{"compound": "a-InGaO (In:Ga = 1:2)", "system": "O atom (neighbours Ga at 1.86 Å (which has 5 O), Ga at 1.93 Å (5 O), In at 2.44 Å (6 O); 2.87 Å from the defect) at an O vacancy (charge +2; the missing O was bonded to 1 In and 2 Ga; nearest metals Ga at 2.1 Å, Ga at 2.4 Å, Ga at 2.8 Å, In at 3.2 Å and Ga at 3.4 Å), 1 eV smearing, energy calibration from the experimental ZnO peak position", "method": "r2SCAN with half a core hole", "remark": "such values missed their lab check; a learned potential made the glass; includes a lasting rearrangement of the glass", "onset of the O K-edge absorption (where the cross-section reaches 0.25 Mb) [eV]": 531.28, "centroid of the O K-edge absorption (over 528 to 548 eV) [eV]": 538.56, "peak energy of the O K-edge absorption (1st of 4 peaks) [eV]": 532.9, "peak energy of the O K-edge absorption (2nd of 4 peaks) [eV]": 536.0, "peak energy of the O K-edge absorption (3rd of 4 peaks) [eV]": 538.0, "peak energy of the O K-edge absorption (4th of 4 peaks) [eV]": 546.6}
{"compound": "a-GaZnO (Ga:Zn = 1:1)", "system": "O atom (neighbours Ga at 1.81 Å (which has 4 O), Zn at 1.85 Å (4 O), Zn at 1.91 Å (4 O)), quenched structure 8, no defects, broadening of 1 eV, energy axis shifted so the ZnO peak matches experiment", "method": "r2SCAN with a full core hole", "remark": "such values missed their lab check; a learned potential made the glass", "onset of the O K-edge absorption (where the cross-section reaches 0.25 Mb) [eV]": 532.33, "centroid of the O K-edge absorption (over 528 to 548 eV) [eV]": 538.95, "peak energy of the O K-edge absorption (1st of 3 peaks) [eV]": 535.9, "peak energy of the O K-edge absorption (2nd of 3 peaks) [eV]": 540.5, "peak energy of the O K-edge absorption (3rd of 3 peaks) [eV]": 543.5}
{"compound": "amorphous InGaZnO4 (cooled at 3 K/ps)", "system": "O atom (neighbours Ga at 1.87 Å (which has 4 O), Zn at 1.97 Å (4 O), Zn at 2.00 Å (4 O), In at 2.20 Å (6 O)), defect-free, quenched sample 7, 1 eV broadening, energy scale calibrated to ZnO's measured peak", "method": "LAK with a full core hole on r2SCAN geometries", "remark": "such values missed their lab check; a learned potential made the glass", "onset of the O K-edge absorption (where the cross-section reaches 0.25 Mb) [eV]": 532.83, "centroid of the O K-edge absorption (over 528 to 548 eV) [eV]": 538.55, "peak energy of the O K-edge absorption (1st of 3 peaks) [eV]": 534.7, "peak energy of the O K-edge absorption (2nd of 3 peaks) [eV]": 537.6, "peak energy of the O K-edge absorption (3rd of 3 peaks) [eV]": 545.4}
{"compound": "amorphous In-Ga-Zn oxide (In:Ga:Zn = 2:1:1)", "system": "O atom (neighbours In at 2.09 Å (which has 5 O), In at 2.13 Å (4 O), In at 2.29 Å (6 O), In at 2.30 Å (6 O); 2.55 Å from the defect) at an O vacancy (charge +2; the missing O was bonded to 3 In; nearest metals In at 2.2 Å, In at 2.5 Å, Ga at 2.7 Å, Zn at 2.7 Å and Zn at 2.8 Å), 1 eV broadening, energy scale calibrated to ZnO's measured peak", "method": "LAK with a full core hole on r2SCAN geometries", "remark": "such values missed their lab check; a learned potential made the glass; includes a lasting rearrangement of the glass", "onset of the O K-edge absorption (where the cross-section reaches 0.25 Mb) [eV]": 531.17, "centroid of the O K-edge absorption (over 528 to 548 eV) [eV]": 538.28, "peak energy of the O K-edge absorption (1st of 2 peaks) [eV]": 532.4, "peak energy of the O K-edge absorption (2nd of 2 peaks) [eV]": 538.7}